First-principles data

CdTlFBr<sub>2</sub> [P2<sub>1</sub>/m], +1% biaxial strain in the (001) plane by DFT-HSE06 => calculated smallest direct gap 4.243 eV